K3BAs2 (C2/c): calculated and measured properties

### Density
| source | value | notes |
|---|---|---|
| measured | 2.464 g/cm³ | monoclinic, calculated from X-ray cell |
| measured | 2.468 g/cm³ | monoclinic, calculated from X-ray cell |
| DFT (PBE) | 2.41 g/cm³ | calculated |
| r2SCAN meta-GGA | 2.48 g/cm³ | calculated |
| HSE06 hybrid DFT | 2.437 g/cm³ | calculated |
| rev-vdW-DF2 | 2.52 g/cm³ | calculated |
| r²SCAN+rVV10 | 2.54 g/cm³ | calculated |